Formula; Symmetry; Functional; Result
vanadium-gallium; P4/mmm; DFT (r2SCAN); D(EF) 0.55 per eV per atom
Mg(ClO2)2·6H2O; P4_2/nmc; r2SCAN+rVV10 shifted to the HSE06 gap; "refractive index in the long-wavelength limit 1.50; electronic contribution to the dielectric constant 2.24; 589 nm refractive index 1.51; Δn (long-wavelength limit) 0.038; optical anisotropy Δn (589 nm) 0.041; constringence 58"
Mg4Ag2Au; R-3m; DFT (r2SCAN); "abs. cross section per particle volume (small sphere in water, 400–700 nm) 14 μm²/μm³; abs. cross section per particle volume (small sphere in water, 700–1350 nm) 2.8 μm²/μm³"
Mg2Pd9Te; P4/mmm; DFT (r2SCAN); "electron occupation of the 4d subshell per palladium atom 9.4; normalized first moment of the occupied Pd 4d projected density of states about EF -2.59 eV; electron occupation of the 5s subshell per tellurium atom 1.8; normalized first moment of the occupied Te 5s projected density of states about EF -12.30 eV; electron occupation of the 5p subshell per tellurium atom 3.8; normalized first moment of the occupied Te 5p projected density of states about EF -5.47 eV"
LaRuSn; Pnma; DFT (r2SCAN); N(EF) including spin-orbit coupling 0.62 per eV per atom
Tl2PbNpS4; P2/m; r2SCAN+rVV10; electron effective mass 6.30 m_0
Ca2IrAu; P4/mmm; DFT (r2SCAN); "calcium 3d density of states at the Fermi energy per eV per calcium atom 0.17; iridium 5d density of states at the Fermi energy per eV per iridium atom 0.23; gold 5d density of states at the Fermi energy per eV per gold atom 0.019"
BiSc3Te2; I4/mmm; r2SCAN+rVV10; "bismuth 6s density of states at the Fermi energy per eV per bismuth atom 0.005; bismuth 6p density of states at the Fermi energy per eV per bismuth atom 0.084; scandium 3d density of states at the Fermi energy per eV per scandium atom 1.07; tellurium 5s density of states at the Fermi energy per eV per tellurium atom 0.006; tellurium 5p density of states at the Fermi energy per eV per tellurium atom 0.062"